crystal  space group  case  experimental value  theory  remark  result
C15 MgCu2  -  -  bulk modulus = 89.4 GPa (Voigt average from measured stiffnesses)  DFT-r2SCAN  -  bulk modulus 102 GPa
MgNi6In5  Immm, orthorhombic  -  -  DFT-r2SCAN  -  lowest plasmon 12.56 eV; width of hyperbolic range 0.00 eV
2D heterostructure GeS/WSi2N4  -  -  -  r2SCAN+rVV10  -  interface dipole 0.218 eV
2H delafossite silver aluminum oxide  -  conduction-band electrons  -  HSE06 with spin–orbit coupling  -  highest power factor over relaxation time (900 K) 22 ×10¹⁰ W/(m K² s)
ScHfFeCo  P4mm, tetragonal  -  -  r2SCAN with spin–orbit coupling  -  orbital moments (spins along c, Sc) 0.002 μB
Pd(SO4)2  C2/m  at 300 K  -  r2SCAN+rVV10  -  lattice thermal conductivity within one 100 nm grain (a) 1.6 W/(m K); lattice thermal conductivity within one 100 nm grain (b) 0.62 W/(m K); lattice thermal conductivity within one 100 nm grain (c) 13 W/(m K)
Fe(C4H4N8)(SCN)2·2H2O  P-1, triclinic  -  -  r2SCAN with spin–orbit coupling  The undoped crystal's own electrons and holes change the coefficient by 10 μV/K or more up to 10¹⁹ per cm³ at 600 K and up to 10²⁰ at 900 K, and the second set's often at heavier doping and lower temperature too. Those values hang on the gap, and on giving electrons and holes the same relaxation time. r2SCAN usually makes a gap too narrow; The holes are so heavy that they may hop rather than move in bands, which the calculation assumes  undoped carriers of each sign (300 K) 1.3e+15 per cm³
Ti(0001) on a MoSi2(001) substrate  -  -  -  r2SCAN+rVV10  this method failed its lab check  contact angle 32 degrees
amorphous Sc0.7Si0.3O1.65 on top of InGaAs2  -  -  -  DFT-r2SCAN  a learned potential made the glass; this method failed its lab check  insulator density 3.206 g/cm³; insulator's optical permittivity 3.405
CsVO3  Pbcm  at 300 K  -  DFT-r2SCAN  -  frequency below which heat is carried in 100 nm grains (50%) 238 cm-1
ZrO2  P42/nmc  Co on Zr's site, in the growth that favours it most  -  r2SCAN with HSE06 band edges  further charges may be stable  formation energy with Fermi level at valence band top (charge +3) -1.95 eV; formation energy with Fermi level at valence band top (charge +2) -0.38 eV; formation energy with Fermi level at valence band top (charge +1) 1.20 eV
EuRe2O8  P-3m1  -  -  r2SCAN+U  -  Curie temperature 0.51 K; mean field temperature 0.66 K; Curie Weiss temperature 0.66 K; magnon bandwidth 0.074 meV; spin wave stiffness 0.31 meV Å²; exchange stiffness 0.00 pJ/m
VPd2Au  Pmmm, orthorhombic  -  -  r2SCAN with spin–orbit coupling  -  magnetic anisotropy constant 0.22 MJ/m³; magnetic anisotropy energy 0.084 meV per magnetic atom
SrInAs  Pnma, orthorhombic  hole carriers  -  HSE06 with spin–orbit coupling  -  Seebeck coefficient at 300 K (doping 1e+20 per cm³) 1 μV/K
Hf3ZrO8  I-42m, tetragonal  cobalt dopant on a hafnium site, site 4d at 0 0.5 0.25, in the growth that favours it most  -  r2SCAN with HSE06 band edges  further charges may be stable  formation energy with Fermi level at valence band top (charge -3) 11.72 eV
V3Pd on InGaP2(001)  -  -  -  DFT-r2SCAN  -  interface energy -0.13 J/m²
Cr2MnNi9  P4/mmm  -  -  r2SCAN with spin–orbit coupling  -  magnetic anisotropy constant 0.29 MJ/m³; magnetic anisotropy energy 0.030 meV per magnetic atom; magnetic anisotropy field 0.65 T; magnetic hardness parameter 0.54; bound on the energy product 249 kJ/m³
LaAs2P3  P21/m, monoclinic  conduction-band electrons  -  r2SCAN with spin–orbit coupling  The undoped crystal's own electrons and holes change the coefficient by 10 μV/K or more up to 10²⁰ per cm³ at 300 K, up to 10²⁰ at 600 K and up to 10²⁰ at 900 K, and the second set's often at heavier doping and lower temperature too. Those values, of which some even have their sign reversed, hang on the overlap, and on giving electrons and holes the same relaxation time. r2SCAN can close a real gap. HSE06 gives these bands a gap of 0.09 eV  Seebeck coefficient at 900 K (doping 1e+18 per cm³) -7 μV/K; Seebeck coefficient at 900 K (doping 1e+19 per cm³) -11 μV/K
RbAuSe3  C2/c, monoclinic  -  -  r2SCAN+rVV10  -  quadrupole coupling size (Au) 629 MHz; highest NQR line (Au) 315 MHz
YMg6Ti  P4/mmm  -  -  r2SCAN with spin–orbit coupling  -  orbital moments (spins along c, Y) -0.013 μB; orbital moments (spins along c, Ti) -0.023 μB; orbital moments (spins along a, Y) -0.012 μB; orbital moments (spins along a, Ti) -0.020 μB
Ca2EuBi2  P-3m1  -  -  r2SCAN with spin–orbit coupling  -  magnetic anisotropy constant -0.41 MJ/m³; magnetic anisotropy energy -0.47 meV per magnetic atom
Ba2Si5N8  Pmn21  Tb on Ba's site, site 2a at 0 0.14 0.37  -  r2SCAN with HSE06 band edges  further charges may be stable  unpaired electrons outside 4f shells (charge 0) 1
Ba3Cu2O4F2  I4/mmm, tetragonal  -  -  DFT-r2SCAN  -  Neel temperature 185 K
BaGe4O9 (barium tetragermanate)  P321, trigonal  carbon dopant on an oxygen site, site 6g at 0.25 0.51 0.33  -  r2SCAN with HSE06 band edges  further charges may be stable; The perfect crystal gains by a distortion that a defect or a carrier set off in another calculation, so it is probably unstable at 0 K, and these numbers are for the undistorted form  transition level below conduction band (-1/-2) 0.30 eV
SrTaF7  P21/m  Ti on Ta's site  -  DD-RSH-CAM  -  transition level below conduction band (-1/-2) 2.07 eV
Nb2Ir2Au  P4/mbm  -  -  DFT-r2SCAN  -  field gradient Vzz (Ir) 1.58 ×10²¹ V/m²; field gradient's asymmetry (Ir) 0.19
GeVO4  I-4, tetragonal  at 600 K  -  r2SCAN+U  -  lattice thermal conductivity (a) 2.4 W/(m K); lattice thermal conductivity (b) 2.4 W/(m K); lattice thermal conductivity (c) 1.8 W/(m K)
Zr3AuN  Cmcm, orthorhombic  -  -  DFT-r2SCAN  -  field gradient Vzz (Au) 32.1 ×10²¹ V/m²; field gradient's asymmetry (Au) 0.59; quadrupole coupling size (Au) 424 MHz; highest NQR line (Au) 224 MHz
RbEuSiS4  P212121, orthorhombic  -  -  r2SCAN+rVV10  -  elastic constant (C22) 56.1 GPa
La6PdSb2  P-62m, hexagonal  -  -  r2SCAN+rVV10  -  field gradient Vzz (Pd) 11.4 ×10²¹ V/m²; field gradient's asymmetry (Pd) 0.10; quadrupole coupling size (Pd) 181 MHz; highest NQR line (Pd) 54.3 MHz; field gradient Vzz (Sb) 0.85 ×10²¹ V/m²; field gradient's asymmetry (Sb) 0.40
Ni3Cu4Zn  C2/m, monoclinic  -  -  r2SCAN with spin–orbit coupling  -  magnetic anisotropy constant 0.10 MJ/m³; magnetic anisotropy energy 0.019 meV per magnetic atom
FrPoF6  R-3m  -  -  DFT-HSE06  -  calculated least direct gap 1.71 eV; calculated band gap with spin-orbit coupling 1.58 eV